{"formula": "ZnMoO4", "sg": "P2/c", "xc": "r2SCAN meta-GGA", "depth of the self-trapped electron's level [eV]": 0.58, "electron self-trapping energy [eV]": 0.04, "depth of the level of an electron self-trapped on Mo [eV]": 0.58}
{"formula": "calcium orthovanadate", "sg": "#12", "xc": "r2SCAN meta-GGA", "depth of the self-trapped electron's level [eV]": 2.01, "electron self-trapping energy [eV]": 0.84}
{"formula": "RbVO2(IO3)2", "sg": "#2", "xc": "r2SCAN meta-GGA", "depth of the self-trapped electron's level [eV]": 1.89, "electron self-trapping energy [eV]": 0.88, "depth of the level of an electron self-trapped on V [eV]": 1.89}
{"formula": "BiMg2VO6", "sg": "#63", "xc": "r2SCAN meta-GGA", "depth of the self-trapped electron's level [eV]": 1.66, "electron self-trapping energy [eV]": 0.67}